Calculated properties

At the PBEsol on r2SCAN+rVV10 geometries level, a wurtzite GaN(0001) capacitor with shorted RuAl(110) electrodes (film thickness 8 cation planes, CsCl-structured RuAl strained in-plane to match the film, atomically sharp interfaces, single-domain state) (remark: not checked against measurements; the electrode is strained by up to 7.6%) shows an out-of-plane electric field in the film (negative if it opposes the polarization) of 2.0 MV/cm. According to RPBE on r2SCAN+rVV10 geometries, a polar Pca2_1 Hf0.5Zr0.5O2(001) slab between the (110) faces of two tungsten electrodes shorted together (8 cation planes thick, ordered alloy, bcc W strained to fit the film, abrupt single-domain model, polarization counted from cubic fluorite, with Ti in place of all the outermost cations at its top interface, polarized away from the top interface) (remark: not checked against measurements) has an out-of-plane electric field in the film (negative if it opposes the polarization) of 0.8 MV/cm. According to RPBE on r2SCAN+rVV10 geometries, the short-circuited TiC(111)/Pca2_1-Hf0.5Zr0.5O2(001)/TiC(111) heterostructure with each electrode terminated by its C plane (8 cation planes thick, ordered alloy, rock-salt TiC strained to fit the film, single domain, polarization counted from cubic fluorite) (remark: not checked against measurements; an electrode reconstructed; an interface reacted) has an out-of-plane electric field in the film (negative if it opposes the polarization) of 1.2 MV/cm. At the PBEsol on r2SCAN+rVV10 geometries level, a short-circuited Pd(111)/Hf0.5Zr0.5O2(111)/Pd(111) capacitor with the film in the ferroelectric Pca2_1 phase (6-cation-plane slab with ordered cations, fcc Pd epitaxially strained to the slab, atomically abrupt contacts, no domain walls, zero of polarization at cubic fluorite) (remark: not checked against measurements) shows an out-of-plane electric field in the film (negative if it opposes the polarization) of -1.1 MV/cm.